{"compound": "Hf2Zr2Te4Se3S", "system": "2D sheet", "method": "SevenNet-l3i5 (machine-learned potential)", "enthalpy of mixing from the two-dimensional end members Hf2Zr2Se3S5 and Hf2Zr2Te5Se3 of the same structure type [meV atom⁻¹]": 1.283}